HSE06 ΔSCF on r2SCAN geometries gives an O atom (neighbours Ga at 1.81 Å (which has 4 O), Zn at 1.91 Å (4 O), In at 2.13 Å (5 O); 2.66 Å from the defect) at interstitial H (charge -1; as H on metal; nearest metals In at 1.8 Å, Zn at 2.7 Å, Zn at 2.7 Å, Ga at 2.9 Å and Ga at 3.3 Å) in a-InGaZnO4 at a low density of 5.24 g/cm³ (remark: not checked against measurements; a learned potential made the glass; usually not the lowest form at this charge; without the cell's charged background, about 0.2 eV higher per unit of positive charge) an O 1s core-level shift (CLS) from the mean O binding energy in the pristine film of -0.39 eV.